Computed values

When perovskite-type KTaO3 ((001) film at -2% biaxial strain, space group P4mm, pseudocubic axes a ≤ b) is calculated with r2SCAN+rVV10 (remark: not checked against measurements), the avg. Ta polar shift ∥ a is 0.000 Å, the site-averaged Ta polar displacement δb is 0.000 Å and the polar displacement parallel to c averaged over tantalum sites is 0.124 Å.

When substitutional iron on the gallium site in monoclinic Ga2O3 (octahedral Ga site, charge +2, 3 unpaired electrons, no free-carrier scattering, 1e20 defects/cm³, averaged over directions) is calculated with r2SCAN + T-matrix and Boltzmann transport (remark: this method missed its lab check on dopants that give free carriers; the defect's scattering is probably a little low; leaves out scattering by the defect's spin or reorientation; the change in the bonds probably reaches beyond the atoms calculated; probably a little high, from the phonon mesh), the reduction in lattice thermal conductivity at 300 K is 12 % and the thermal resistivity increment ΔW (300 K) is 7.6 m K/kW.

When the electron-induced dipolar dissociation of gaseous Y(OH)2 into Y(OH)⁺ and OH⁻ is calculated with B2GP-PLYP-D3(BJ)//ωB97X-D3(BJ) (remark: not checked against measurements), the thermodynamic threshold (T = 0 K) is 9.32 eV.

When the Σ17 (223)[1-10] symmetric tilt grain boundary in rock-salt HfN is calculated with r2SCAN + Landauer transport (remark: this method missed its lab check on pure metals' clean boundaries; a lower structure may exist; may not be converged), the specific resistance is 3.35 fΩ m², the 1 − T̄ (T̄ = mean electron transmission probability) is 79.8 % and the Landauer conductance divided by cross-sectional area is 0.2382 ×10¹⁵ S/m².

We ran scalar-relativistic Hartree-Fock on the isolated neutral P–W diatomic system (lowest electronic state found, relative to the separate atoms) (remark: not checked against measurements; lacks spin-orbit coupling, which matters here) and found that its pair interaction energy at an interatomic distance of 0.9 Å is 199.7 eV, its pair interaction energy at an interatomic distance of 1 Å is 127.4 eV, its pair interaction energy at an interatomic distance of 1.1 Å is 82.57 eV, its pair interaction energy at an interatomic distance of 1.2 Å is 53.70 eV, its pair interaction energy at an interatomic distance of 1.3 Å is 35.18 eV and its pair interaction energy at an interatomic distance of 1.4 Å is 22.89 eV.

When tricarbonyl(trimethylenemethane)ruthenium adsorbed on a full inhibitor layer of octylphosphonic acid (bound by OctPO3H2 + OH* → PC8H18O3* + H2O; 0.7 per nm²) on methylated amorphous SiO2 (a model of SiOCH), with 2.8 Si-CH3 and 1.4 OH per nm² (1.45 nm² cell, gas at 10 Pa) is calculated with transition-state theory on r2SCAN+rVV10 (remark: not checked against measurements; one patch of a glass that a learned potential made; the slab may have a lower form; with estimated vibrations), the log10 of the equilibrium fractional coverage by the intact molecule at 250 °C, ignoring reactions is -8.3.

We ran transition-state theory on HSE06-D3(BJ)//r2SCAN+rVV10 on the reaction C2H3O2* + H2O → AcOH + OH* at a full inhibitor layer of acetic acid (bound by AcOH + OH* → C2H3O2* + H2O; 5.4 per nm²) on amorphous Al2O3 with 7.2 OH per 100 Å² of surface (1.11 nm² cell, gas at 10 Pa) (remark: r2SCAN+rVV10 missed its lab check on layers' densities and losses; a higher saddle may lie on the way; one patch of a glass that a learned potential made; the slab has a lower form; the top comes before the co-reactant splits; with estimated vibrations) and found that its Ea(from adsorbed state, 250 °C) in the Arrhenius rate law is 1.38 eV, its log10 of the rate constant from the adsorbed state in s⁻¹ at 250 °C is -0.2, its log10(k_rev/s⁻¹) at 250 °C is 12.7 and its log10 of the reactive uptake coefficient at 250 °C is -9.8.

When the reaction SiH2(g) + H* → SiH3* (insertion in a surface bond) at a surface Sn atom next to Ge on H-covered Ge(001)-2×1 (2.56 nm² cell) is calculated with r2SCAN+rVV10, the Si-Sn bond length of the newly formed bond in the product is 2.58 Å and the Si-H bond length of the newly formed bond in the product is 1.48 Å.

We ran rev-vdW-DF2 on the reaction Ta(N(CH3)2)2(NH)* → Ta(HN(CH3)2)(N(CH3)2)N* on N-terminated ε-TaN(10-11) (remark: this method puts whole depositions too far uphill) and found that its reaction energy at infinite separation of the adsorbed species is 0.51 eV.

We ran r2SCAN on cleavage fracture on (100) planes in Ir [Fm-3m] (cut between atomic planes 1.92 Å apart) and found that its areal density of broken bonds is 54.2 per nm² and its P-wave modulus perpendicular to the plane is 634 GPa.

When the reaction SiCl3* + H* → SiCl2* + HCl(g) (elimination from an adsorbed fragment; the group's Cl leaves with the other site's H, and its Si atom bonds to that site) at two bonded surface atoms (Si-SiCl3 and Si-H) on otherwise H-covered Si(110) (1.25 nm² cell) is calculated with transition-state theory on RPBE//r2SCAN+rVV10 (remark: not checked against measurements), the log₁₀[k(400 °C)/s⁻¹] for the barrier-crossing step is -6.9, the log₁₀[k(600 °C)/s⁻¹] for the barrier-crossing step is -2.1, the log₁₀[k(800 °C)/s⁻¹] for the barrier-crossing step is 0.8 and the log₁₀[k(1000 °C)/s⁻¹] for the barrier-crossing step is 2.9.

We ran rev-vdW-DF2 on adsorbed C2H4 on Si-terminated Mo3Si(110) and found that its zero-point energy change on adsorption (ΔZPE) is 0.05 eV, its Bader net charge Q_ads is -0.58 e, its ΔΦ (after minus before adsorption) at one adsorbate per 1.35 nm² is -0.25 eV and its harmonic ν_max of the adsorbate is 3089 cm^-1.

When the gas-phase dissociative ionization e⁻ + Ru(Me-amd)2(CO)2 → Ru(Me-amd)(CO)2 + Me-amd⁺ (rearranged) + 2 e⁻ (Me-amd: N,N'-dimethylacetamidinato) is calculated with r2SCAN-D4//ωB97X-D3(BJ) (remark: not checked against measurements), the thermodynamic threshold (T = 0 K) is 11.26 eV.

When LiRuIn2 [Fm-3m] (averaged over orientations, single crystal with fully diffuse surfaces) is calculated with r2SCAN + a Boltzmann size-effect model (remark: not checked against measurements; its bulk resistivity comes from a calculation that missed its lab check), the resistivity at 295 K for a film thickness of 5 nm is 20.7 μΩ cm, the resistivity at 295 K for a film thickness of 10 nm is 16.0 μΩ cm, the resistivity at 295 K for a film thickness of 20 nm is 13.5 μΩ cm and the resistivity at 295 K for a film thickness of 50 nm is 12.1 μΩ cm.

When substitutional barium on the gallium site in zinc-blende GaAs (charge -1, Ba relaxed off the site, no free-carrier scattering) is calculated with HSE06 (partly with r2SCAN force constants) + T-matrix and Boltzmann transport (remark: the same calculation in r2SCAN missed its lab check on dopants that give free carriers; the defect's scattering is probably a little low; from a small supercell, whose images affect the defect strongly; rough, as an atom is too loosely held to be harmonic), the lattice thermal conductivity at 300 K for a defect concentration of 1 × 10¹⁷ cm⁻³ is 45.9 W/(m K), the lattice component of the thermal conductivity at 300 K with 1 × 10¹⁸ defects per cm³ is 43.7 W/(m K), the κL at 300 K with 1 × 10¹⁹ defects/cm³ is 33.4 W/(m K), the lattice thermal conductivity κL (300 K, 1e20 defects/cm³) is 15.0 W/(m K) and the κL at 300 K with 1 × 10²¹ defects/cm³ is 4.22 W/(m K).

We ran CCSD(T)//ωB97X-D3(BJ) on the gas-phase dissociative ionization e⁻ + Si(O)MeCl → Si(O)Me⁺ + Cl + 2 e⁻ (remark: not checked against measurements) and found that its thermodynamic threshold (T = 0 K) is 12.68 eV.